{"compound": "N8 O6 P6 Sr3", "space_group": "P3̄, trigonal", "system": "holes", "method": "r²SCAN+SOC", "(S²σ/τ)_max at T = 300 K [×10¹⁰ W/(m K² s)]": 9.4, "(S²σ/τ)_max at T = 600 K [×10¹⁰ W/(m K² s)]": 17, "(S²σ/τ)_max at T = 900 K [×10¹⁰ W/(m K² s)]": 23}
{"compound": "Na2 Se3 Zr1", "space_group": "C2/m, monoclinic", "system": "temperature: 300 K", "method": "DFT (r2SCAN)", "cubic force at classical thermal amplitudes (% of harmonic)": 21, "% of heat-carrying phonon scattering from 4ph processes": 11, "percentage contribution of tunneling to thermal conductivity": 16}
{"compound": "F8 K2 Ni3", "space_group": "C2/m, monoclinic", "system": "temperature: 300 K", "method": "r²SCAN+U", "50% quantile of the κ_L-weighted phonon frequency distribution for a 100 nm grain size [cm⁻¹]": 60, "90% quantile of the κ_L-weighted phonon frequency distribution for a 100 nm grain size [cm⁻¹]": 157}
{"compound": "Ca1 Se6 Sn5", "space_group": "C2/m, monoclinic", "method": "HSE06+SOC", "intrinsic carrier density at 300 K [cm⁻³]": 2.6e+15, "intrinsic carrier density at 600 K [cm⁻³]": 3.8e+17, "intrinsic carrier density at 900 K [cm⁻³]": 3.4e+18}
{"compound": "AgZr2(PO4)3", "space_group": "R-3c", "method": "DFT (r2SCAN)", "Raman shift of the strongest line [cm⁻¹]": 1026, "percentage of the total Raman spectral area in the strongest line": 23, "Raman efficiency (strongest line) [×10⁻⁹ per cm per sr]": 74, "combined scattering efficiency of all Raman-active modes [×10⁻⁹ per cm per sr]": 330, "average ion-clamped dielectric constant": 3.03}
{"compound": "Bi10 Ca2 O17", "space_group": "P1, triclinic", "method": "r²SCAN and r²SCAN+rVV10", "ion-clamped dielectric constant": 5.40, "vibrational part of the static dielectric constant": 29.1, "refractive index": 2.32, "Δn": 0.206, "below-bandgap Fresnel reflectance": 0.159, "electronic polarisability [Å³ per formula unit]": 68.7}
{"compound": "Mg1 O2 Zn1", "space_group": "P3m1, trigonal", "method": "DFT (r2SCAN)", "remark": "without LO-TO splitting", "ω_max(Γ) [cm⁻¹]": 652}
{"compound": "AuCrF6", "space_group": "R-3", "method": "r²SCAN+U", "remark": "without LO-TO splitting", "ω_max(Γ) [cm⁻¹]": 507}
{"compound": "In1 La1 O4 Sr1", "space_group": "Pca2₁, orthorhombic", "method": "DFT (r2SCAN)", "remark": "signs depend on the cell's orientation", "piezoelectric strain tensor component d15 [pC/N]": -1.7, "piezoelectric strain tensor component d24 [pC/N]": 0.2, "piezoelectric strain tensor component d31 [pC/N]": -4.0, "piezoelectric strain tensor component d32 [pC/N]": 1.3, "piezoelectric strain tensor component d33 [pC/N]": 1.1}
{"compound": "Ca3 Mg1 Te4", "space_group": "P4/mmm, tetragonal", "method": "r²SCAN+rVV10", "vibrational free energy at 50 K [meV atom⁻¹]": 22, "vibrational free energy at 100 K [meV atom⁻¹]": 16, "vibrational free energy at 200 K [meV atom⁻¹]": -10, "vibrational free energy at 298 K [meV atom⁻¹]": -48, "vibrational free energy at 600 K [meV atom⁻¹]": -206, "vibrational free energy at 1000 K [meV atom⁻¹]": -477}
{"compound": "Ca3 O1 Si1", "space_group": "Pm3̄m, cubic", "system": "holes", "method": "HSE06+SOC", "thermoelectric power (TEP) at 300 K with doping of 1e+18 per cubic centimetre [μV/K]": 377, "thermoelectric power (TEP) at 300 K with doping of 1e+19 per cubic centimetre [μV/K]": 193, "thermoelectric power (TEP) at 300 K with doping of 1e+20 per cubic centimetre [μV/K]": 68}
{"compound": "CrH2P3O10", "space_group": "P21/c", "method": "r²SCAN+U and HSE06", "maximum polar-mode LO frequency ω_LO [cm⁻¹]": 3496}
{"compound": "Cr4 Cu1 Mn1 Se8", "space_group": "F4̄3m, cubic", "system": "temperature: 600 K", "method": "DFT (r2SCAN)", "phonon frequency below which 50% of the heat is carried [cm⁻¹]": 42, "phonon frequency below which 90% of the heat is carried [cm⁻¹]": 91}
{"compound": "La1 O16 V4 Y3", "space_group": "C222, orthorhombic", "system": "temperature: 600 K", "method": "DFT (r2SCAN)", "κ_L ∥ a (within one 100 nm grain) [W/m·K]": 3.4, "grain-interior phonon thermal conductivity parallel to b at 100 nm grain size [W/m·K]": 2.4, "κ_L along c in a single 100 nm grain [W/m·K]": 2.4}
{"compound": "Cd1 Mg2 S5 Zn2", "space_group": "I4̄m2, tetragonal", "system": "holes", "method": "r²SCAN+SOC", "thermoelectric power (TEP) at 300 K with doping of 1e+18 per cubic centimetre [μV/K]": 642, "thermoelectric power (TEP) at 300 K with doping of 1e+19 per cubic centimetre [μV/K]": 445, "thermoelectric power (TEP) at 300 K with doping of 1e+20 per cubic centimetre [μV/K]": 250, "thermoelectric power (TEP) at 300 K with doping of 1e+21 per cubic centimetre [μV/K]": 88}
{"compound": "As1 Nb1 O5", "space_group": "P4/n, tetragonal", "system": "temperature: 300 K", "method": "DFT (r2SCAN)", "50% quantile of the κ_L-weighted phonon frequency distribution for a 100 nm grain size [cm⁻¹]": 97, "90% quantile of the κ_L-weighted phonon frequency distribution for a 100 nm grain size [cm⁻¹]": 284}
{"compound": "Bi1 O6 Pt1 Sc1", "space_group": "P4₂nm, tetragonal", "method": "DFT (r2SCAN)", "vibrational free energy at 50 K [meV atom⁻¹]": 67, "vibrational free energy at 100 K [meV atom⁻¹]": 66, "vibrational free energy at 200 K [meV atom⁻¹]": 57, "vibrational free energy at 298 K [meV atom⁻¹]": 41, "vibrational free energy at 600 K [meV atom⁻¹]": -45, "vibrational free energy at 1000 K [meV atom⁻¹]": -213}
{"compound": "Ba3Mo2O9", "space_group": "R-3c", "method": "DFT (r2SCAN)", "dω/dP of the highest-frequency phonon [cm-1/GPa]": 3.3, "mode Grüneisen parameter of the highest-frequency phonon": 0.29, "minimum mode Grüneisen parameter γ_min (ω ≥ 50 cm-1)": -0.14, "K [GPa]": 76}
{"compound": "BiI3-type FeCl₃", "method": "r²SCAN+U+rVV10 and HSE06", "frequency ω of the strongest infrared-active mode [cm⁻¹]": 246, "band strength A of the most intense IR absorption [km/mol]": 448, "sum of IR intensities [km/mol]": 966, "maximum polar-mode LO frequency ω_LO [cm⁻¹]": 346}
{"compound": "As1 Cu1 Ge1 Zr1", "space_group": "P4/nmm, tetragonal", "method": "r²SCAN+SOC", "remark": "The undoped crystal's own electrons and holes change the coefficient by 10 μV/K or more up to 10²¹ per cm³ at 300 K, up to 10²¹ at 600 K and up to 10²¹ at 900 K, and the second set's often at heavier doping and lower temperature too. Those values, of which some even have their sign reversed, hang on the overlap, and on giving electrons and holes the same relaxation time. r2SCAN can close a real gap", "undoped conductivity σ along lattice vector a divided by scattering time τ at 300 K [×10¹⁸ per Ω m s]": 260, "undoped conductivity σ along lattice vector a divided by scattering time τ at 600 K [×10¹⁸ per Ω m s]": 250, "undoped conductivity σ along lattice vector a divided by scattering time τ at 900 K [×10¹⁸ per Ω m s]": 250, "σ_cc/τ at zero doping and T = 300 K [×10¹⁸ per Ω m s]": 61, "σ_cc/τ at zero doping and T = 600 K [×10¹⁸ per Ω m s]": 63, "σ_cc/τ at zero doping and T = 900 K [×10¹⁸ per Ω m s]": 66}
{"compound": "Ag2 Ba1 S1 Se3 Ti1", "space_group": "P1, triclinic", "method": "HSE06+SOC", "thermoelectric power of the undoped crystal at 900 K with density-of-states scattering [μV/K]": 749}
{"compound": "cubic Laves phase LaIr₂", "method": "DFT (r2SCAN)", "average second-order on-site IFC of La atoms [N/m]": 100, "average second-order on-site IFC of Ir atoms [N/m]": 147}
{"compound": "TeSe3O9", "space_group": "Cc", "method": "hybrid DFT (HSE06)", "ion-clamped dielectric constant": 3.69, "refractive index": 1.92, "Δn": 0.078, "below-bandgap Fresnel reflectance": 0.099, "electronic polarisability [Å³ per formula unit]": 21.8}
{"compound": "Mg3TiO2(BO3)2", "space_group": "Pmc21", "system": "electrons", "method": "r²SCAN+SOC", "remark": "The electrons are so heavy that they may hop rather than move in bands, which the calculation assumes", "thermoelectric power (TEP) at 600 K with doping of 1e+18 per cubic centimetre [μV/K]": -754, "thermoelectric power (TEP) at 600 K with doping of 1e+19 per cubic centimetre [μV/K]": -555, "thermoelectric power (TEP) at 600 K with doping of 1e+20 per cubic centimetre [μV/K]": -357, "thermoelectric power (TEP) at 600 K with doping of 1e+21 per cubic centimetre [μV/K]": -156}